Simulation summary

amorphous Si3N4 slab bearing 4.3 NH2 and 4.3 NH per square nanometer of surface, etch step (*N)2SiF2 + HF(g) + HF(g) → (*N)SiF3 + *NH + HF(g) (HF breaking the Si-N back bond, with a second HF as the proton's relay; once the site has reacted with 1 HF; the site also has a dative bond to *NH), at the Si that starts bonded to F at 1.64, F at 1.68, N at 1.86, N at 1.96 and N at 1.96 Å, whose 1.86 Å bond breaks, 1.16 nm² cell / r2SCAN+rVV10 (remark: one patch of a glass that a learned potential made; one site of one small amorphous model; other bonds change too; the saddle covers only a later part of the step; the surface is metastable, as it has a lower form) / Si-F distance at the transition state (a bond that the reaction forms) 2.94 Å / F-H distance at the transition state (a bond that the reaction forms) 1.03 Å / N-H distance at the transition state (a bond that the reaction forms) 1.03 Å / F-H distance at the TS (shorter of the two bonds cleaved) 1.34 angstrom / F-H bond length at the saddle point, longer of two broken bonds 3.63 angstrom / scissile Si–N bond length in the transition structure 3.32 angstrom
bare Mo(110), C atom (bonded to 2 H, C and Si) of intact adsorbed Si(nPr)(OMe)3, coverage 0.65 per nm² / PBEsol ΔSCF on r2SCAN+rVV10 geometries (remark: its lab check passed, but had no case like this; at best metastable, as a reacted form is lower; the hole is probably overscreened in this small cell; a charge-transfer final state, so the main line may lie higher) / C 1s binding energy (referenced to the Fermi level, calibrated to one measured line) 285.92 eV
the gas-phase dissociative electron attachment e⁻ + Fe(CO)(NO)2 → Fe(CO)(NO) + NO⁻ / CCSD(T)//ωB97X-D3(BJ) (remark: not checked against measurements) / thermochemical reaction threshold ΔE(0 K) 1.98 eV
A-type lanthana, Co substituting for La (Co_La), charge -1, spin 3/2, about C3v symmetry, nucleus: La with 7 O at 2.33 to 2.81 Å, 3.3 Å from the atom with the most spin, mean of 3 alike / HSE06 (remark: hardly checked against measurements for such a metal; the isotropic part lacks core polarization) / isotropic hyperfine constant a_iso of ¹³⁹La 0.06 MHz / b(¹³⁹La) (A∥ = a_iso + 2b) 0.27 MHz
Si3N4 on polar Al0.25Ga0.75N surfaces, Ga atom (bonded to 3 N at 2.01 to 2.03 Å; 1.8 Å from the defect's centre; 5.8 Å into the Al0.25Ga0.75N from the interface at the metal face (0001) of Al0.25Ga0.75N) at an N vacancy (charge 0; spin moment 1 μB; 5.8 Å into the Al0.25Ga0.75N from the interface at the N face (000-1) of Al0.25Ga0.75N) in a stack / HSE06 ΔSCF (remark: atoms' shifts narrowly missed their lab check; one small model of the interface; the mean of any spin-split line) / shift in the gallium 2p core-electron binding energy from its mean inside the pristine Al0.25Ga0.75N -0.71 eV
transition state for diffusion of C into the Si-terminated C49-TiSi2(021) surface, axes a < c < b, 1.2 C atoms/nm², between its most stable site on the surface and that up to 2.37 Å deep / rev-vdW-DF2 (remark: the real surface would probably be partly covered by its own adatoms) / maximum displacement of the host atoms 0.19 angstrom / lattice distortion energy of the host 0.18 eV
the reaction C2H4* → CH2CH* + H* on Ir(100) / harmonic transition-state theory on optB88-vdW//rev-vdW-DF2 (remark: the same calculation in rev-vdW-DF2 missed its lab check on barriers) / log₁₀ of the forward rate constant kf (s⁻¹) at 200 °C 9.4 / log₁₀ of the forward rate constant kf (s⁻¹) at 300 °C 10.0 / log₁₀ of the forward rate constant kf (s⁻¹) at 400 °C 10.3 / log₁₀(k_−1/s⁻¹), reverse step, per site with θ = 1 for each reacting adsorbate, T = 300 °C 6.4 / log10 of the reactive sticking probability at 300 °C 0.0
2H-molybdenum ditelluride, N interstitial defect (N_i) / HSE06 / shortest N–Mo bond length, q = -1 2.02 angstrom
thermal ALD of ScSi on Sc/Si-terminated ScSi(010) (axes c < a < b) from ScCp3, then SiHCl3, then H2, doses: 10 Pa for 2 s then 100 Pa for 10 s then 100 Pa for 10 s, with 5 s purges / a mean-field microkinetic model on RPBE//rev-vdW-DF2 (worse than guessing on published processes) (remark: this model missed its lab check; the model has no silicide that is richer in Si; the precursor already loosens a ligand as it lands; the model has no sink for the precursor's carbon, so any that stays limits growth; some by-products' volatility is assumed; no growth of ScSi, with solid SiC favoured; that may be false, as this functional puts deposition too far uphill) / net Sc deposition per ALD cycle at 200 °C 0.00 atoms/nm² / net Sc deposition per ALD cycle at 300 °C 0.00 atoms/nm²
amorphous InGaZnO_x (In/Ga/Zn molar ratio 1/4/1), O atom (bonded to 1 In and 2 Ga at 1.88 to 2.08 Å), quenched structure 7, no defects / LAK on r2SCAN geometries (remark: such values missed their lab check; a learned potential made the glass) / electric quadrupole coupling constant C_Q of the O-17 nucleus 4.33 MHz
clean Cu2O(111) surface, N atom (bonded to 2 C and Hf, and to Cu of the surface; one of 2 alike) of intact adsorbed HfCp(NMe2)3, 0.81 nm⁻² coverage / r2SCAN ΔSCF on r2SCAN+rVV10 geometries (remark: not checked against measurements; another termination may be more stable; the surface is metastable, as it has a lower form; partly dissociated, with a bond stretched by over 18%) / N 1s binding-energy shift relative to gas-phase HfCp(NMe2)3 (N bonded to 2 C and Hf), averaged over 3 atoms of this kind 0.34 eV / initial-state part of the N 1s shift relative to N bonded to 2 C and Hf in gaseous HfCp(NMe2)3, a mean over 3 such atoms 1.95 eV / final-state (screening) part of the N 1s shift relative to N bonded to 2 C and Hf in gaseous HfCp(NMe2)3, a mean over 3 such atoms -1.61 eV
near-interfacial O_i defect in an a-HfO2/a-SiO2 stack, distance to interface 2 = 3.4 Å, in a-HfO2, CN(O) = 2 at q = +2, CN(Hf) = 4 at q = -2 / HSE06 (remark: one site in one model; the glass itself may hold the carrier; not converged with the cell's size; its depth differs with its charge; this method missed its lab check; includes rebonding) / total mass-weighted displacement, +2/0 23.1 amu^½ Å